Simulation summary

compound & case & method & remark & energy relative to the polar Pca21 film [meV per formula unit] \\
\hline
m-HfO2 (P21/c) & epitaxial constraint: polar phase (001), biaxial strain -3%, orientation chosen by lowest energy for this phase & r2SCAN+rVV10 & not checked against measurements & -38.3 \\